Simulation summary

tetragonal Hf0.75Zr0.25O2 in P42/nmc with non-compensating O vacancies at 3.12% of the O sites, zero pressure, one Hf24Zr8O62 SQS by hybrid DFT (HSE06) (remark: not checked against measurements) => shortest edge of the pseudocubic cell 5.055 Å, middle edge of the pseudocubic cell 5.061 Å, longest edge of the pseudocubic cell 5.179 Å
3C-silicon carbide (space group F-43m, no. 216), Na_i, charge state +1, free-carrier scattering neglected, defect concentration 1 × 10²⁰ cm⁻³, T = 300 K, RTA by r²SCAN + T-matrix and Boltzmann transport (remark: this method missed its lab check on dopants that give free carriers; the defect's scattering is probably a little low; may not be converged in the phonon mesh) => phonon frequency (below which 50% of the heat is carried) 3.0 THz, phonon mean free path (below which 50% of the heat is carried) 1100 nm
Bi atom inserted into amorphous Al2O3, charge state q = -1, electron chemical potential at midgap, average over the cells' most stable sites by HSE06 on r²SCAN geometries (remark: not checked against measurements; a learned potential made the glass) => solution energy (against a free Bi atom) 2.62 eV
α-cristobalite SiO2(101) with 4.9 single Si-OH groups per nm², etch step F2(g) → F (near the surface, with no covalent bond to it) + F (on the site's own Si), with none of the surface's bonds parted, where F isn't free, but shares its unpaired electron with O, 2.1 Å away (the first reaction of F2 near the Si-O back bond of (*O)3SiF), surface area of 1.63 nm² per cell by RPBE//r²SCAN+rVV10 (remark: r2SCAN+rVV10 missed its lab check on barriers; a lower path may exist; a spin crossing wasn't calculated; another bond may react more easily; its electronic state is in doubt) => reverse barrier 0.38 eV
SiO2/Si(001) stack, added N atom (bonded to 2 H at 1.01 Å and 1 Si at 1.72 Å; 0.6 Å into the amorphous SiO2 from the interface) at a Si dangling bond (backed by three Si, a model of the Pb1 centre) with added NH2 (charge 0; 0.6 Å into the amorphous SiO2 from the interface) in a stack by HSE06 ΔSCF (remark: atoms' shifts narrowly missed their lab check; one small model of the interface) => core-level N 1s binding energy (from the valence band maximum of Si, calibrated to one measured line) 397.41 eV
rutile titania, Cu_Ti by DD-RSH-CAM (remark: this method missed its lab check on levels) => zero phonon line (electron capture at charge -1) 3.06 eV, relaxation energy (electron capture at charge -1) 1.02 eV, mean phonon energy (electron capture at charge -1) 83 meV, lower bound on the Huang Rhys factor (electron capture at charge -1) 12.2, classical barrier to nonradiative capture (electron capture at charge -1) 1.03 eV, emission peak if radiative (electron capture at charge -1) 2.05 eV
AlN(0001), with NH2 on three in four of the top Al atoms and NH3 on the rest, carrying the product of N-H* + Mo(NtBu)2(NMe2)2 → N-Mo(NtBu)2(NMe2)* + HNMe2, H2 adsorbed, A = 1.00 nm² per cell by transition-state theory on r²SCAN+rVV10 (remark: not checked against measurements; the polar slab has an unscreened field; the precursor's own reaction is doubtful) => Arrhenius activation energy of molecular desorption (250 °C) 0.01 eV, log10 of the prefactor of molecular desorption in s⁻¹ (250 °C) 11.7, log10 of the rate constant of molecular desorption in s⁻¹ (150 °C) 11.6, log10 of the rate constant of molecular desorption in s⁻¹ (250 °C) 11.6, log10 of the rate constant of molecular desorption in s⁻¹ (350 °C) 11.6, log10 of the rate constant of molecular desorption in s⁻¹ (450 °C) 11.6
Al4Ca (space group I4/mmm, no. 139), calcium displaced off-center from the aluminum lattice site, Al 4e site by r²SCAN + defect scattering theory (remark: not checked against measurements; may depend on the cell's size) => residual resistivity in the dilute limit (averaged over directions) 44.8 μΩ cm per at.%, residual resistivity in the dilute limit (along a) 27.7 μΩ cm per at.%, residual resistivity in the dilute limit (along c) 78.9 μΩ cm per at.%
Si-site vacancy at the Hf/Si-terminated (001) facet of HfSi2 (C49), without surface reconstruction by PBEsol + transition-state theory with r²SCAN vibrations (remark: the same calculation in r2SCAN missed its lab check on pure metals' adatoms; this ideal face wouldn't be stable in equilibrium) => log10 of the defect's own diffusion coefficient in cm²/s at 300 °C (across [100]) -21.7, log10 of the surface mass-transport diffusivity δD in cm³/s at 100 °C (across [100], stoichiometric crystal) -55.2, log10 of the surface mass-transport diffusivity δD in cm³/s at 300 °C (across [100], stoichiometric crystal) -39.0, log10 of the surface mass-transport diffusivity δD in cm³/s at 400 °C (across [100], stoichiometric crystal) -34.5
substitutional Sb impurity at a lattice site 4.6 Å beneath the (10-10) surface of Ru by RPBE on rescaled rev-vdW-DF2 geometries (remark: the same calculation in rev-vdW-DF2 missed its lab check on pure metals) => substitution energy (Sb taken from gaseous SbH3 minus 3/2 H2, Ru returned to solid Ru) -0.03 eV
amorphous InGaZnO4 with a low mass density of 5.24 g cm⁻³, O atom (bonded to 3 In at 2.05 to 2.18 Å), sample 3, generated by quenching, no defect introduced by DFT (r2SCAN) (remark: such values missed their lab check; a learned potential made the glass) => quadrupole coupling C_Q of ¹⁷O 3.02 MHz, field-gradient asymmetry η 0.81
substitutional nitrogen impurity (N_O) in amorphous In-Ga-Zn-O of composition In:Ga:Zn = 10:1:1, oxygen site, original nearest neighbors: Ga 1.87 Å, In 2.19 Å, In 2.31 Å by HSE06 (relaxed in HSE06) (remark: a learned potential made the glass; not checked against measurements, and a related check on crystals missed; the RPA puts such levels lower in energy; one site in one model) => transition level below conduction band (+1/-1) 0.39 eV